Q: What does MACE-MPA-0 (machine-learned potential) give for Mn2Cr3AlSe8 (R-3m)?
A: The volume is 21.8 Å³ per atom.

Q: What does hybrid DFT (HSE06) give for Ba4Rh2AgAuN2 (I4/mmm)?
A: The volume is 25.1 Å³ per atom.

Task: estimate the PET-MAD-S 1.6 (machine-learned potential) result for Pb2CdSeTe2 (Imm2).
Answer: volume 30.8 Å³ per atom

Task: estimate the DFT (PBEsol) result for Mg2AlGa3O8 (Cm).
Answer: volume 10.1 Å³ per atom

Task: estimate the DFT (PBEsol) result for Sc5Ru4Rh (P4/mmm).
Answer: volume 15.9 Å³ per atom

Q: What does HSE06+D3(BJ) give for Sr3CaS2Cl4 (Pm)?
A: The volume is 27.5 Å³ per atom.

Q: What does DFT (r2SCAN) give for WMoGeSi3 (Cmcm)?
A: The volume is 13.8 Å³ per atom.

Task: estimate the rev-vdW-DF2 result for In2AlPBi2 (I-4m2).
Answer: volume 32.9 Å³ per atom